Li2MgAs2 in C2/m, anion: As by r²SCAN+rVV10 → energy of hydrolysis to AsH3 -1.47 eV per H₂O